When SnGeBiSb3Te8 (Cm) is calculated with PET-MAD-S 1.6 (machine-learned potential) (remark: doubtful: it includes the strain energy of another functional's geometry), the ΔE_f is -0.15 eV per atom.

We ran DFT (PBEsol) on the neutral Zn vacancy (V_Zn) in cubic Laves phase MgZn2 (24-atom cell, Mg-rich) and found that its formation enthalpy is 0.41 eV.

We ran hybrid DFT (HSE06) on an atomically thin sheet of alpha-titanium nitride bromide (Pmmn) (2 layers) and found that its valence band maximum below the vacuum level is 6.91 eV.

When the (110) facet of metallic silver (Ag) (Fm-3m) (17.6 Å film) is calculated with PET-OMAD-S (machine-learned potential), the specific surface energy is 1.24 J/m2. In experiments on Ag (Fm-3m), the mean surface energy is 1.14 J/m² (crystal-vapor).

We ran DFT (PBEsol) on Pt3S2Se4(010) surface (C2/m) (5.6 Å film) and found that its mean nearest-neighbour distance is 2.385 Å, its film thickness (nucleus to nucleus) is 3.458 Å and its shortest nearest-neighbor distance is 2.284 Å.

When a (110)-oriented film of cobalt monoaluminide (CoAl) (about 8 Å thick, with Ge for the outermost Al) is calculated with DFT (PBE), the E_vac − E_F is 4.54 eV.

We ran PBE+D3 on a neutral Te vacancy (site 6 of 6) in a sheet of BiSb3Te6 (20-atom cell) and found that its CBM depth below vacuum is 4.21 eV.

We ran DFT (PBE) on dinickel boride (Ni2B) (I4/mcm) and found that its ΔE_f is -0.29 eV per atom. Experimentally, Ni2B (I4/mcm) has a formation enthalpy of -63.8 kJ/mol (tetragonal, 298 K).

We ran MACE-MPA-0 (machine-learned potential) on Nb3VN4 (P-6m2) and found that its ΔE_f is -1.00 eV per atom.

We ran HSE06@PBE on NaSi2N3(110) surface (Cmc21) (4.8 Å film) and found that its CBM depth below vacuum is 1.18 eV.

We ran DFT (PBEsol) on Cd incorporated on the Al sublattice (Cd_Al) in GaAlO3 (P-1) (1 in 6) and found that its total spin moment m_s of the cell is 1 Bohr magnetons and its largest local magnetic moment (spin contribution) is 0.113 Bohr magnetons.

We ran MACE-MPA-0 (machine-learned potential) on Sr2ZrTiO6 (Amm2) and found that its volume is 13.8 Å³ per atom.